Simulation summary

1. CuGaGe in F-43m: PBEsol near-Fermi-level density of states (DOS, window half-width ≈ 0.2 eV) 0.330 states/eV per atom, average band velocity magnitude at EF 10.94 10⁵ m/s, VRH shear modulus G 25.67 GPa, VRH-averaged elastic modulus E 70.60 GPa, elastic stiffness c11 120.3 GPa, elastic stiffness c12 81.02 GPa
2. ordered Ga0.375Al0.625P0.625Sb0.375 in Pmm2, boron-for-aluminum substitution (site 2 of 5), 1 in 10: HSE06 (remark: doubtful: it includes the strain energy of another functional's geometry) energy of substitution 1.88 eV
3. ordered Mg0.2Cd0.6Zn0.2Te in Cm: WC theoretical max. energy gap near EF 0.759 eV, theoretical HOMO-LUMO gap 0.759 eV
4. AlGaIn2NP3 in Cm: PET-OMAD-S (machine-learned potential) average volume per atom 20.2 Å³/atom
5. Ga3NPSb (010) surface in Cm, 3.7 Å film: PBEsol theoretical Eg^dir 1.853 eV
6. Cu5Mo in R32: LDA near-Fermi-level density of states (DOS, window half-width ≈ 0.4 eV) 0.780 states/eV per atom, DOS spin polarization near EF 4.50 %, max. atomic spin moment ms 0.545 Bohr magnetons
7. CaIn2Ni2 in C2/m: HSE12s near-Fermi-level density of states (DOS, window half-width ≈ 0.2 eV) 0.412 states/eV per atom
8. MgZr3Co2 in P4/mmm: PBEsol lattice parameter a 3.051 Å, cell parameter along the c axis 11.57 Å, density ρ 6.414 g/cm³, avg. NN distance rNN 2.754 Å, separation of the closest pair of atoms 2.675 Å
9. GeHfNi (10-10) surface in P6_3mc, 10.6 Å film: TM (remark: doubtful: it includes the strain energy of another functional's geometry) surface energy 2.65 J m-2
10. ordered AgSbSe2.5S0.5 in Cm: PBEsol near-Fermi-level density of states (DOS, window half-width ≈ 0.4 eV) 0.422 states/eV per atom, energy of mixing ΔE_mix (reference states: AgSbSe3 and AgSbS3, both in space group C2/m) 1.605 meV/atom
11. N3W2 in P6_3/mmc, arsenic-for-nitrogen substitution (3-fold site), 1 in 24: r2SCAN (remark: doubtful: it includes the strain energy of another functional's geometry) energy of substitution -0.12 eV
12. PtSi2 in Pnnm, (010) surface, 12.0 Å film: r2SCAN electron work function 4.76 eV
13. Ba3O6W in R-3: r2SCAN conduction-band effective mass 1.04 m_e
14. As2In5NP2 in Cm, neutral indium vacancy (site 3 of 5), 30-atom cell: r²SCANh (remark: doubtful) net spin magnetization integrated over the cell 0.500 Bohr magnetons, max. atomic spin moment ms 0.066 Bohr magnetons
15. K4InBrCl4 in Cm: HSE06 E_f -1.79 eV atom⁻¹
16. TaNbSn in I4mm, (100) surface, 12.3 Å film: r²SCAN+SOC near-Fermi-level density of states (DOS, window half-width ≈ 0.2 eV) 0.591 states/eV per atom